Computed values

| crystal | symmetry | case | method | energy relative to the unstrained cell [meV/atom] | mean in-plane stress, positive in tension [GPa] |
|---|---|---|---|---|---|
| MgZn5S3Se3 | P3m1 | +2.4% biaxial strain in the (0001) plane | DFT (PBEsol) | 9.562 | 2.898 |